DFT results

compound & system & theory & remark & result \\
\hline
amorphous indium gallium zinc oxide with an atomic ratio of In:Ga:Zn = 3:1:1 & defect-free & LAK ΔSCF on r2SCAN geometries & such values missed their lab check; a learned potential made the glass & shift in the mean O 1s − Ga 2p binding-energy difference vs. crystalline β-Ga$_{2}$O$_{3}$, averaged over 8 quenched samples -0.39 eV; mean O 1s minus Ga 2p BE difference, change relative to crystalline β-Ga$_{2}$O$_{3}$ (min over 8 quenched samples) -0.43 eV; highest value over 8 quenched samples of the change in the mean O 1s less Ga 2p binding-energy difference relative to crystalline β-Ga$_{2}$O$_{3}$ -0.34 eV; 1-sigma scatter of the change in the average XPS binding energy difference O 1s − Ga 2p (8 quenched samples) 0.04 eV; ΔΔE_B(O 1s − In 3d), atom-averaged, relative to crystalline In$_{2}$O$_{3}$, mean over 8 quenched samples 0.00 eV; sample-minus-crystalline In$_{2}$O$_{3}$ shift in the mean O 1s − In 3d binding-energy difference, min over 8 quenched samples -0.07 eV \\
amorphous Ga-Zn oxide (Ga:Zn = 2:1) & defect-free, quenched sample 3 & HSE06 ΔSCF on r2SCAN geometries & such values missed their lab check; a learned potential made the glass & offset of the mean oxygen 1s minus gallium 2p binding-energy difference from the crystalline beta-Ga$_{2}$O$_{3}$ value -0.11 eV; shift in the average binding-energy separation (O 1s minus Zn 2p) with respect to crystalline ZnO -0.08 eV \\